{"formula": "CeMg2H7", "sg": "No. 92", "case": "at 300 K", "xc": "DFT-r2SCAN", "frequency below which heat is carried (50%) [cm-1]": 61, "frequency below which heat is carried (90%) [cm-1]": 176}
{"formula": "K2SnO2", "sg": "No. 19", "case": "at 300 K", "xc": "DFT-r2SCAN", "frequency below which heat is carried (50%) [cm-1]": 36, "frequency below which heat is carried (90%) [cm-1]": 150}
{"formula": "CoZrSbO6", "sg": "No. 102", "case": "at 600 K", "xc": "r²SCAN+U", "frequency below which heat is carried (50%) [cm-1]": 78, "frequency below which heat is carried (90%) [cm-1]": 256}
{"formula": "alpha-MnSO4", "case": "at 300 K", "xc": "r²SCAN+U", "frequency below which heat is carried (50%) [cm-1]": 76, "frequency below which heat is carried (90%) [cm-1]": 178}
{"formula": "CuAlHfS4", "sg": "No. 74", "case": "at 300 K", "xc": "DFT-r2SCAN", "frequency below which heat is carried (50%) [cm-1]": 38, "frequency below which heat is carried (90%) [cm-1]": 122}
{"formula": "CaCrO(AsO4)", "sg": "C2/c", "case": "at 600 K", "xc": "r²SCAN+U", "frequency below which heat is carried (50%) [cm-1]": 77, "frequency below which heat is carried (90%) [cm-1]": 417}
{"formula": "Na2MnCr2Se6", "sg": "No. 12", "case": "at 600 K", "xc": "DFT-r2SCAN", "frequency below which heat is carried (50%) [cm-1]": 63, "frequency below which heat is carried (90%) [cm-1]": 139}
{"formula": "Gd5O4(SeO3)2Br3", "sg": "C2/m", "case": "at 300 K", "xc": "DFT-r2SCAN", "frequency below which heat is carried (50%) [cm-1]": 47, "frequency below which heat is carried (90%) [cm-1]": 432}
{"formula": "Cs2AgTaS4", "sg": "No. 70", "case": "at 300 K", "xc": "r²SCAN+rVV10", "frequency below which heat is carried (50%) [cm-1]": 25, "frequency below which heat is carried (90%) [cm-1]": 100}
{"formula": "MnTe2S6", "sg": "No. 12", "case": "at 600 K", "xc": "r²SCAN+rVV10", "frequency below which heat is carried (50%) [cm-1]": 48, "frequency below which heat is carried (90%) [cm-1]": 124}
{"formula": "Ge2SbS3", "sg": "P21/m", "case": "at 600 K", "xc": "r²SCAN+rVV10", "frequency below which heat is carried (50%) [cm-1]": 49, "frequency below which heat is carried (90%) [cm-1]": 126}
{"formula": "EuOF", "sg": "R-3m", "case": "at 600 K", "xc": "DFT-r2SCAN", "frequency below which heat is carried (50%) [cm-1]": 65, "frequency below which heat is carried (90%) [cm-1]": 181}
{"formula": "Sr3InP3", "sg": "No. 62", "case": "at 300 K", "xc": "r²SCAN+rVV10", "frequency below which heat is carried (50%) [cm-1]": 43, "frequency below which heat is carried (90%) [cm-1]": 115}
{"formula": "FeNbO4", "sg": "C2/m", "case": "at 600 K", "xc": "r²SCAN+U", "frequency below which heat is carried (50%) [cm-1]": 72, "frequency below which heat is carried (90%) [cm-1]": 324}
{"formula": "high-temperature monoclinic BiPO4", "case": "at 300 K", "xc": "DFT-r2SCAN", "frequency below which heat is carried (50%) [cm-1]": 48, "frequency below which heat is carried (90%) [cm-1]": 257}
{"formula": "SrCrF4", "sg": "No. 140", "case": "at 600 K", "xc": "r²SCAN+U", "frequency below which heat is carried (50%) [cm-1]": 49, "frequency below which heat is carried (90%) [cm-1]": 172}
{"formula": "AgAlS2", "sg": "Pna21", "case": "at 300 K", "xc": "DFT-r2SCAN", "frequency below which heat is carried (50%) [cm-1]": 31, "frequency below which heat is carried (90%) [cm-1]": 339}
{"formula": "Cu6SnWSe8", "sg": "No. 216", "case": "at 600 K", "xc": "DFT-r2SCAN", "frequency below which heat is carried (50%) [cm-1]": 26, "frequency below which heat is carried (90%) [cm-1]": 45}
{"formula": "SrGe2O5", "sg": "Cmce", "case": "at 300 K", "xc": "DFT-r2SCAN", "frequency below which heat is carried (50%) [cm-1]": 85, "frequency below which heat is carried (90%) [cm-1]": 369}
{"formula": "MgRuO4", "sg": "No. 30", "case": "at 300 K", "xc": "DFT-r2SCAN", "frequency below which heat is carried (50%) [cm-1]": 87, "frequency below which heat is carried (90%) [cm-1]": 220}
{"formula": "CaMg2P2", "sg": "No. 164", "case": "at 300 K", "xc": "DFT-r2SCAN", "frequency below which heat is carried (50%) [cm-1]": 100, "frequency below which heat is carried (90%) [cm-1]": 203}
{"formula": "ZnS", "sg": "No. 156", "case": "at 600 K", "xc": "DFT-r2SCAN", "frequency below which heat is carried (50%) [cm-1]": 60, "frequency below which heat is carried (90%) [cm-1]": 117}
{"formula": "Cd2P2Se6", "sg": "No. 148", "case": "at 300 K", "xc": "r²SCAN+rVV10", "frequency below which heat is carried (50%) [cm-1]": 31, "frequency below which heat is carried (90%) [cm-1]": 80}
{"formula": "Dy3CuGeS7", "sg": "No. 173", "case": "at 600 K", "xc": "DFT-r2SCAN", "frequency below which heat is carried (50%) [cm-1]": 36, "frequency below which heat is carried (90%) [cm-1]": 74}
{"formula": "Sr5Sn2As6", "sg": "No. 55", "case": "at 600 K", "xc": "r²SCAN+rVV10", "frequency below which heat is carried (50%) [cm-1]": 39, "frequency below which heat is carried (90%) [cm-1]": 99}
{"formula": "LaAlTe3", "sg": "No. 12", "case": "at 300 K", "xc": "r²SCAN+rVV10", "frequency below which heat is carried (50%) [cm-1]": 31, "frequency below which heat is carried (90%) [cm-1]": 92}
{"formula": "Ni3P", "sg": "No. 82", "case": "at 600 K", "xc": "DFT-r2SCAN", "frequency below which heat is carried (50%) [cm-1]": 63, "frequency below which heat is carried (90%) [cm-1]": 124}
{"formula": "Dy3CuSnSe7", "sg": "No. 173", "case": "at 600 K", "xc": "DFT-r2SCAN", "frequency below which heat is carried (50%) [cm-1]": 28, "frequency below which heat is carried (90%) [cm-1]": 91}
{"formula": "Y3SbO7", "sg": "No. 2", "case": "at 300 K", "xc": "DFT-r2SCAN", "frequency below which heat is carried (50%) [cm-1]": 55, "frequency below which heat is carried (90%) [cm-1]": 183}
{"formula": "LaAuO2", "sg": "No. 71", "case": "at 600 K", "xc": "DFT-r2SCAN", "frequency below which heat is carried (50%) [cm-1]": 42, "frequency below which heat is carried (90%) [cm-1]": 151}
{"formula": "Cs2Gd6N2Te7", "sg": "No. 12", "case": "at 600 K", "xc": "r²SCAN+rVV10", "frequency below which heat is carried (50%) [cm-1]": 28, "frequency below which heat is carried (90%) [cm-1]": 174}
{"formula": "BaAlGeH", "sg": "No. 156", "case": "at 300 K", "xc": "DFT-r2SCAN", "frequency below which heat is carried (50%) [cm-1]": 64, "frequency below which heat is carried (90%) [cm-1]": 127}